Computed values

HSE06 on r²SCAN+rVV10 geometries run on rock salt-type GaN:Be,Hf (8.33% Be, 8.33% Hf, relative to all cations), stress-free, one quasi-random Ga40Be4Hf4N48 cell (remark: this method missed its lab check) finished: calculated bandgap (counting any defect levels) = 2.52 eV
HSE06 on r²SCAN+rVV10 geometries run on polar orthorhombic (Pca21) ZrO2 with Sc on 6.25% of the cation sites and V on 6.25% of the cation sites, stress-free, one quasi-random Zr28Sc2V2O64 cell, uniform polarization reversal with the polar and spacer layers swapping roles finished: calculated bandgap (at the transition state) = 3.54 eV
DFT (LDA) run on perovskite BaTiO3:Y,Al (2 Y_Ba + 2 Al_Ti per 8 f.u.), one quasi-random cell, stress-free, space group Cm (remark: not checked against measurements) finished: calculated bandgap = 2.15 eV
hybrid DFT (HSE06) run on monoclinic (P21/c) HfO2 with La on 9.38% of the cation sites and V on 9.38% of the cation sites, stress-free, one quasi-random Hf26La3V3O64 cell (remark: not checked against measurements) finished: calculated bandgap (counting any defect levels) = 3.69 eV
HSE06 on r²SCAN+rVV10 geometries run on AlN (wurtzite), Ca content 16.7% and Zr content 16.7% of cation sites, (0001) film at +1% biaxial strain, one quasi-random Al32Ca8Zr8N48 cell, lowest unconstrained path found for polarization reversal in 48 formula units finished: calculated bandgap (at the transition state) = 3.08 eV
optB86b-vdW run on bilayer of H-MoSTe (S-Mo-Te from the bottom) in AbA CaC stacking, sites lettered from the bottom, anions in capitals (remark: not checked against measurements; rough, as the gap is nearly or fully closed) finished: calculated bandgap = 0.00 eV
HSE06 on r²SCAN+rVV10 geometries run on Ti-doped polar orthorhombic ZrO2 (Pca2₁) with Ti on 12.5% of cation sites, clamped to the polar phase's (001) plane at 0% biaxial strain, in its own lowest orientation, one quasi-random Zr28Ti4O64 cell (remark: not checked against measurements) finished: calculated bandgap (counting any defect levels) = 4.61 eV
DFT-PBEsol run on P21/c Hf0.25Zr0.75O2 with 12.5% of the cations replaced by Ga, charge-balanced by O vacancies at 3.12% site concentration, stress-free, one quasi-random Zr21Hf7Ga4O62 cell (remark: not checked against measurements) finished: calculated bandgap (counting any defect levels) = 3.68 eV
HSE06 on r²SCAN+rVV10 geometries run on cation-deficient wurtzite Zn0.67Mg0.33O with 2.08% of cation sites vacant to compensate La on 4.17% of cation sites, stress-free, one quasi-random Zn29Mg16La2O48 cell, uniform polarization reversal through the layered hexagonal structure finished: calculated bandgap (at the transition state) = 3.39 eV
HSE06 on r²SCAN+rVV10 geometries run on wurtzite GaN with In on 16.7% of the cation sites, (0001) film at -2% biaxial strain, one quasi-random Ga40In8N48 cell, uniform polarization reversal through the layered hexagonal structure finished: calculated bandgap (at the transition state) = 2.73 eV
r²SCAN+rVV10 run on GaN in the flat-layer P6_3/mmc-type hexagonal structure (planarity imposed), with Li on 12.5% and Si on 25% of cation sites, stress-free, one quasi-random Ga30Si12Li6N48 cell (remark: the same calculation in HSE06 missed its lab check) finished: calculated bandgap (counting any defect levels) = 1.97 eV
HSE06 on r²SCAN+rVV10 geometries run on tetragonal polymorph of HfO2 (P42/nmc) with 6.25% of its cation sites taken by La and 6.25% by V, stress-free, one quasi-random Hf28La2V2O64 cell (remark: not checked against measurements; the tetragonal cell is distorted, and is tetragonal only on average) finished: calculated bandgap (counting any defect levels) = 3.77 eV
rev-vdW-DF2 run on bilayer of H-MoSeTe (Se-Mo-Te from the bottom) in AbA BcB stacking, sites lettered from the bottom, anions in capitals (remark: not checked against measurements) finished: calculated bandgap = 0.83 eV
r²SCAN+rVV10 run on Ruddlesden-Popper Sr5Ti4O13 with 2 Sr replaced by Ca per 2 formula units, lowest arrangement found, stress-free, space group Cc (remark: not checked against measurements) finished: calculated bandgap = 2.23 eV
HSE06 on r²SCAN+rVV10 geometries run on ZnO (wurtzite), Li content 16.7% and Sc content 16.7% of cation sites, stress-free, one quasi-random Zn32Li8Sc8O48 cell, lowest unconstrained path found for polarization reversal in 48 formula units finished: calculated bandgap (at the transition state) = 2.75 eV
hybrid DFT (HSE06) run on tetragonal polymorph of HfO2 (P42/nmc) with 3.12% of its cation sites taken by Y and 3.12% by V, stress-free, one quasi-random Hf30YVO64 cell (remark: not checked against measurements; the tetragonal cell is distorted, and is tetragonal only on average) finished: calculated bandgap (counting any defect levels) = 4.01 eV
DD-PBE0 on r²SCAN+rVV10 geometries run on Y/P co-substituted anatase TiO2 with 1 Y and 1 P on the Ti sublattice per 16 f.u., lowest arrangement found, stress-free, space group Pm (remark: not checked against measurements) finished: calculated bandgap = 3.62 eV
DFT-PBEsol run on RP-type layered perovskite Sr4Zr3O10, (001) film at -2% biaxial strain, space group P21/c (remark: not checked against measurements; the Ruddlesden-Popper cell can't hold tilts that may lower it) finished: calculated bandgap = 3.84 eV
HSE06 on r²SCAN+rVV10 geometries run on antiparallel bilayer ZnI2 (CdI2 structure) in AbC AcB stacking, sites lettered from the bottom, anions in capitals (remark: not checked against measurements) finished: calculated bandgap = 2.87 eV
DFT (LDA) run on antipolar orthorhombic (Pbca) HfO2 with Mg on 3.12% of the cation sites and compensating vacancies on 1.56% of the O sites, clamped to the polar phase's (001) plane at +2% biaxial strain, in its own lowest orientation, one quasi-random Hf31MgO63 cell (remark: not checked against measurements) finished: calculated bandgap (counting any defect levels) = 3.85 eV
DD-PBE0 on r²SCAN+rVV10 geometries run on Ruddlesden-Popper Sr4Ti3O10 with 1 Sr replaced by Ba per 2 formula units, stress-free, space group Amm2 (remark: not checked against measurements) finished: calculated bandgap = 3.40 eV
r²SCAN+rVV10 run on rs-ZnO with 8.33% Y and 4.17% charge-compensating vacancies on the cation sites, stress-free, one quasi-random Zn42Y4O48 cell (remark: the same calculation in HSE06 missed its lab check) finished: calculated bandgap (counting any defect levels) = 1.87 eV
HSE06 on r²SCAN+rVV10 geometries run on wurtzite AlN doped with Mg on 6.25% of cation sites and charge-compensated by vacancies on 2.08% of the N sites, stress-free, one quasi-random Al45Mg3N47 cell, uniform polarization reversal through the layered hexagonal structure finished: calculated bandgap (at the transition state) = 1.80 eV
HSE06 on r²SCAN+rVV10 geometries run on non-polar orthorhombic (Pbcn) Hf0.5Zr0.5O2 with Se on 1.56% of the anion sites, stress-free, one quasi-random Hf16Zr16O63Se cell (remark: not checked against measurements) finished: calculated bandgap (counting any defect levels) = 4.73 eV
DFT (LDA) run on GaN in the flat-layer P6_3/mmc-type hexagonal structure (planarity imposed), with Zn on 6.25% and W on 2.08% of cation sites, stress-free, one quasi-random Ga44Zn3WN48 cell (remark: the same calculation in HSE06 missed its lab check) finished: calculated bandgap (counting any defect levels) = 1.44 eV
DFT (LDA) run on polar orthorhombic (Pca21) HfO2 with Ca on 3.12% of the cation sites and W on 3.12% of the cation sites, stress-free, one quasi-random Hf30CaWO64 cell (remark: not checked against measurements) finished: calculated bandgap (counting any defect levels) = 2.39 eV
HSE06 on r²SCAN+rVV10 geometries run on tetragonal polymorph of Hf0.5Zr0.5O2 (P42/nmc) with 6.25% of its cation sites taken by Mg and 12.5% by Nb, stress-free, one quasi-random Hf13Zr13Nb4Mg2O64 cell (remark: not checked against measurements; the tetragonal cell is distorted, and is tetragonal only on average) finished: calculated bandgap (counting any defect levels) = 4.56 eV
DFT-PBEsol run on cation-anion co-doped bulk Al0.75Sc0.25N in the graphite-like hexagonal phase (sheets held planar, Be replacing 2.08% of cations and O replacing 2.08% of anions), stress-free, one quasi-random Al35Sc12BeN47O cell (remark: the same calculation in HSE06 missed its lab check) finished: calculated bandgap (counting any defect levels) = 1.84 eV
HSE06 on r²SCAN+rVV10 geometries run on titanium-doped Hf0.5Zr0.5O2, antipolar orthorhombic phase (Pbca), dopant concentration 12.5% of cation sites, clamped to the polar phase's (111) plane at 0% biaxial strain, in its own lowest orientation, one quasi-random Hf14Zr14Ti4O64 cell (remark: not checked against measurements) finished: calculated bandgap (counting any defect levels) = 4.57 eV
DFT-PBEsol run on antipolar orthorhombic Pbca HfO2 with cation fractions of 6.25% calcium and 12.5% niobium, stress-free, one quasi-random Hf26Nb4Ca2O64 cell (remark: not checked against measurements) finished: calculated bandgap (counting any defect levels) = 2.63 eV
HSE06 on r²SCAN+rVV10 geometries run on antipolar orthorhombic (Pbca) Hf0.5Zr0.5O2 with Zn on 3.12% of the cation sites and compensating vacancies on 1.56% of the O sites, clamped to the polar phase's (111) plane at -2% biaxial strain, in its own lowest orientation, one quasi-random Zr16Hf15ZnO63 cell (remark: not checked against measurements) finished: calculated bandgap (counting any defect levels) = 5.36 eV
HSE06 on r²SCAN+rVV10 geometries run on Pca2₁ HfO2 with 6.25% Lu on cation sites, compensated by vacancies on 1.56% of O sites, (001) film at -2% biaxial strain, one quasi-random Hf30Lu2O63 cell, lowest unconstrained path found for polarization reversal in 32 formula units finished: calculated bandgap (at the transition state) = 5.12 eV